First-principles data

| Formula | Symmetry | Case | Functional | Remark | Result | observed |
|---|---|---|---|---|---|---|
| Au₂Ga₂Se₃Te | C2, monoclinic | - | r2SCAN | - | calculated band gap 0.6 eV | - |
| Sc₃Rh₂In₃ | P-62m, hexagonal | - | WC | - | N(E) within ~0.2 eV of EF 0.667 states/eV per atom | - |
| Sc₂Pt₃Zn | P-3m1, trigonal | - | PBEsol | without LO-TO splitting | maximum zone-center phonon frequency (no LO-TO splitting) 249 cm⁻¹ | - |
| CdMg₄SeTe₄ | I4/mmm, tetragonal | at a pressure of 4 GPa | r2SCAN | doubtful | static dielectric constant κ 25 | - |
| BaAlIn₂Ge | Imm2, orthorhombic | - | HSE12s | - | N(E) within ~0.2 eV of EF 0.286 states/eV per atom | - |
| stannite CuZn₂GaSe₄ | - | - | PET-OMAD-S (machine-learned potential) | - | ΔEf -0.6 eV atom⁻¹ | - |
| zirconium monogermanide | Fm-3m, cubic | - | AM05 | - | calculated band gap 0.0 eV | ZrGe (Pnma): band gap = 0 eV (metallic, no gap) |
| Zn₂SeS | P-4m2, tetragonal | - | LDA | doubtful: it includes the strain energy of another functional's geometry | ΔE_mix vs. F-43m ZnS and F-43m ZnSe 9.560 meV/atom | - |